First-principles data

| compound | symmetry | case | functional | remark | result |
|---|---|---|---|---|---|
| HCOOH* dissociation to COOH* + H* on CO/Mo(110) with 10.7 CO species/nm² | - | lateral cell area: 1.12 nm² | harmonic transition-state theory on rev-vdW-DF2 | this method missed its lab check on clean surfaces' barriers; the barrier may be too high, as the path starts above the reactants' lowest state; any barrier to entering the layer is left out | log₁₀ of the reaction probability per gas-surface collision at 300 °C, without blocking by the layer -5.5 |
| HCO on Ir(111) with 1.9 hfac nm⁻² preadsorbed | - | 1.61 nm² cell, hfac: hexafluoroacetylacetonate | RPBE//rev-vdW-DF2 | the same calculation in rev-vdW-DF2 missed its lab check on clean surfaces | ΔEf (vs. CH4(g), H2O(g), H2(g)) 2.01 eV |
| gaseous FeO2 | - | name: iron dioxide | binary-encounter-Bethe (BEB) theory on Hartree-Fock orbitals with an ωB97M-V threshold | not checked against measurements; its ionization threshold is unsure; a ground state's spin is unsure | total EI cross section (15 eV) 0.538 Å² |
| reaction Co(iPr-amd)2* → Co(CH3CH(CH3)NC(CH3)NC(CH3)CH3)(iPr-amd)* + H* on Co/Si-terminated CoSi(100) precovered with 14.1 Si per nm² | - | 1.56 nm² cell, iPr-amd: N,N'-diisopropylacetamidinate | harmonic transition-state theory on RPBE//rev-vdW-DF2 | the surface itself rearranges; DFT didn't follow the whole path; may be too fast, as any rise to the separated fragments isn't counted; may be bound too weakly, as this method favours another spin | log10 of the reactive uptake coefficient per gas-surface collision at T = 300 °C -31.5 |
| interstitial H in amorphous In-Ga-Zn-O with an In:Ga:Zn atomic ratio of 1:4:1 | - | 174-atom cell, configuration 7 | HSE06 + transition-state theory with r2SCAN prefactors | a learned potential made the glass; the activation energy is too high, to judge by measurements | Arrhenius pre-exponential of the diffusivity as log10(D0 in cm²/s), q = +1, T = 100–400 °C -2.0 |
| clean (111) surface of aluminum | - | band of the rock of CH2 bonded to C and Ru (mixed with the rock of CH3 bonded to C; twist of CH2 bonded to C and Ru; the lower in wavenumber of 2 such; one mode per cell) at the reacting site after the step Ru(dmbd)(CO)3 → Ru(dmbd)(CO)2* + CO* (dmbd = 2,3-dimethylbutadiene), A_cell = 1.1 nm² | rev-vdW-DF2 | such values missed their lab check in r2SCAN+rVV10; the product may have lower forms | ω_harm 984 cm-1 |
| amorphous indium gallium zinc oxide with an atomic ratio of In:Ga:Zn = 2:1:3 | - | O atom (bonded to 3 In and 1 Zn; 3.17 Å from the defect) at an O vacancy holding one H (charge +1; as H on metal; the missing O was bonded to 3 In and 1 Zn; nearest metals In at 2.0 Å, Zn at 2.3 Å, In at 2.4 Å, In at 2.5 Å and Zn at 2.8 Å) | HSE06 on r2SCAN geometries | such values missed their lab check; a learned potential made the glass | ¹⁷O C_Q 2.84 MHz |
| the reaction 1/2 [Cu(iPr-amd)]2(g) + 1/2 [Al(N(CH3)2)3]2(g) + 1/2 H2(g) → Cu(s) + Al(N(CH3)2)2(iPr-amd)(g) + HN(CH3)2(g) | - | iPr-amd: N,N'-diisopropylacetamidinate | optB88-vdW//rev-vdW-DF2 | this method missed its lab check, putting depositions too far uphill | reaction energy (electronic) -0.63 eV; ΔG_rxn (200 °C, each gas at 1 bar) -1.26 eV; ΔG_rxn (300 °C, each gas at 1 bar) -1.41 eV; ΔG_rxn (400 °C, each gas at 1 bar) -1.55 eV |
| InGaZnO4 | P2/m | Al substituting for Zn next to a vacant Zn site (Al_Zn–Va_Zn), cation-ordered structure, total magnetic moment 1 μB for q = +2 and 0 μB for q = +1 | HISS | one charge is never the lowest (negative U); this method missed its lab check | ε(2+/+) − Ev 1.57 eV; Ec − ε(2+/+) 2.47 eV |
| reaction Ru(CH2CHCHCH2)(PhEt)* → Ru(CH2CHCHCH2)* + PhEt* on Ru(10-11) | - | PhEt: ethylbenzene | harmonic transition-state theory on r2SCAN+rVV10//rev-vdW-DF2 | the same calculation in rev-vdW-DF2 missed its lab check on barriers; an adsorbate's ring lies on the surface, and has nearly left its metal | log10 kf(200 °C) in s⁻¹ 11.9; log10 kf(300 °C) in s⁻¹ 12.0; log10 kf(400 °C) in s⁻¹ 12.0 |
| the aqueous equilibrium [Pt(OH)4(H2O)2] + C2H5NO2 ⇌ [Pt(C2H4NO2)(OH)3(H2O)] + 2 H2O | - | ligand, in any protonation state: glycinate | r2SCAN-D4/SMD//B3LYP-D4 with 12 explicit outer waters | not checked against measurements, and ωB97M-V/SMD's mean absolute error on binding constants is 2.5 log units | decadic logarithm of Keq at 25 °C 10.0 |
| cubic SrTiO3 | Pm-3m | Ag substituting for Ti (Ag_Ti) | G₀W₀@r2SCAN + r2SCAN relaxation energies | less sure for a partly filled d or f shell; the host's gap is unsure; not converged with the cell's size; not checked against measurements | ε(2-/3-) − Ev 2.27 eV |
| MoSi2 | I4/mmm | cleavage along a (001) plane doped with Zr at Mo sites, C11b structure, Zr sheet of 2.44 nm⁻² or 1 per 4 primitive surface cells, uncharged cell, fracture plane between atomic layers spaced 1.33 Å, Si outermost on each face | PBEsol on rescaled r2SCAN geometries | not checked against measurements | change in work of separation per Zr solute atom vs. the undoped crystal, without surface relaxation -0.71 eV; maximum traction under rigid separation (estimated at the r2SCAN peak-traction opening) 34.0 GPa; relative change in maximum cleavage stress with respect to the pristine crystal, estimated at the separation where the r²SCAN traction peaks -5.1 % |
| NbN(100), bare before modification, with each of 10.3 N per nm² replaced by 3 F | - | removal of one surface atom as NbF5(g), A = 0.78 nm² per surface cell | rev-vdW-DF2//r2SCAN+rVV10 | not checked against measurements; a rebuilt layer, which a real surface needn't reach; an upper bound; the slab may be too thin | removal energy of the most easily removed site found, with surface species providing any ligands 4.42 eV |
| cubic Y2O3 | Ia-3 | Ti on Y's site, charge 0, spin 1/2, on the Y site with 6 O at a mean 2.28 Å, about S6 symmetry, nucleus: Y with 6 O at 2.25 to 2.32 Å, 3.46 Å from the atom with the most spin, mean of 6 alike | r2SCAN on HSE06 geometries | hardly checked against measurements for such a metal; the isotropic part lacks core polarization | ⁸⁹Y isotropic hyperfine coupling constant -1.47 MHz; A_dip(⁸⁹Y) (A∥ = A_iso + 2A_dip) -0.08 MHz |
| Br-adsorbed Si(111) (θ = 11.7 Br/nm², clean starting surface: 2×2 with adatoms and rest atoms) | - | reaction HBr(g) → Br(surface) + 1/2 H2(g), A = 1.53 nm² per surface cell | rev-vdW-DF2//r2SCAN+rVV10 | r2SCAN+rVV10 missed its lab check on metals; a rebuilt layer, which a real surface needn't reach; this coverage is unstable against its neighbours, or a lower structure was missed | average reaction energy from zero to this coverage -1.19 eV |
| regular network Si-O bond near the interface of a-SiO2 with an a-HfO2 overlayer | - | 1.3 Å into the amorphous SiO2 from interface 1, total charge 0, reaction: among the atoms of Si-O + NH3, a step that breaks Hf-O, Hf-O, Si-O, Si-N and N-H and forms Si-N and O-H | RPBE | one path at one site in one model; a more direct path may be much lower; may include a change elsewhere in the stack; not checked against measurements | activation barrier in the forward direction 1.48 eV; backward barrier 1.06 eV |
| isolated Zn adatom on a 1T-PtSe2 monolayer | - | - | transition-state theory on r2SCAN+rVV10 | this method missed its lab check on barriers; only a scale, as the barrier is under 3 kT | jump rate per path along the easiest diffusion direction at 250 °C 4.6e+11 s⁻¹; jump rate per path along the easiest diffusion direction at 400 °C 8e+11 s⁻¹ |
| hexagonal La2O3 | P-3m1 | N substituting for O next to N substituting for O (N_O–N_O), charge +1, spin 1/2, on the O site with 6 La at a mean 2.73 Å and the O site with 4 La at a mean 2.39 Å, about Cs symmetry, nucleus: La with 6 O at 2.33 to 2.86 Å and 2 N at 2.50 to 2.94 Å, 2.94 Å from the atom with the most spin | DD-PBE0 on HSE06 geometries | this charge is never the stable one | atomic spin population (Voronoi partitioning) 0.039 electrons |
| MgF2(110) | - | reaction Mg* + 2 F* + Hdmae(g) → Mg vacancy + MgF(dmae)(g) + HF(g) (dmae = 2-dimethylaminoethoxide) at a top Mg atom (originally bonded to 5 F), A = 1.58 nm² per surface cell | ωB97M-V//r2SCAN+rVV10 | r2SCAN+rVV10 missed its lab check on which materials etch | total reaction energy per atom removed 5.79 eV |
| gaseous Pt(vtms)(CO) | - | name: carbonyl(vinyltrimethylsilane)platinum | ωB97M-V//ωB97X-D3(BJ) | not checked against measurements | EA (adiabatic) 0.89 eV |
| BN in the cubic F-43m structure with 6.25% of the N atoms replaced by Si (5.3×10²¹ cm⁻³) | - | non-SOC calculation, ordered array of charge-neutral dopants, undoped r2SCAN cell parameters, dopant point group -43m | HSE06 on r2SCAN geometries | not checked against measurements; another form is close in energy, and other methods may prefer it; unreliable, as the coarse k-mesh may polarize the carriers falsely; its carriers are neither clearly free nor bound | total spin moment per impurity 1 μ_B; local spin moment m_Si 0.22 μ_B; moment carried by the atoms neighbouring silicon 0.27 μ_B |
| m-ZrO2 | - | Ti substituting for Zr (Ti_Zr), charge -1, spin 1/2, about C1 symmetry, nucleus: O with 2 Zr at 2.01 to 2.12 Å and 1 Ti at 2.05 Å, 2.05 Å from the atom with the most spin | r2SCAN on HSE06 geometries | in a test radical the isotropic part was over 25% off the all-electron value | isotropic ¹⁷O HFCC 2.50 MHz; electron–nuclear dipolar coupling constant T for ¹⁷O (A∥ = A_iso + 2T) -1.60 MHz |
| F-43m SiGe with [Cd_Si] = 1.5×10²¹ cm⁻³ (6.25% of Si sites) | - | ordered alloy phase, periodic dopants in the neutral charge state, lattice vectors of the r2SCAN-relaxed undoped host | r2SCAN | the same calculation in HSE06 missed its lab check | relative spin-orbit correction to the hole conductivity mass (host bands held rigid, equal hole density) 3 % |